HSE06-D3(BJ) gives the band of the O-H stretch of hydrogen-bonded OH bonded to Hf and Si (one mode per cell) at the reacting site after the step O-HfCl3* + H2 → O-HfHCl2* + HCl (earlier: HfCl4 binds at O-H and loses Cl as HCl) on α-cristobalite SiO₂(101) slab bearing 4.9 single silanols (≡Si-OH) per square nanometer of surface (1.6 nm² cell) (remark: the product may have lower forms) an average bond length for the stretching mode of 0.971 angstrom.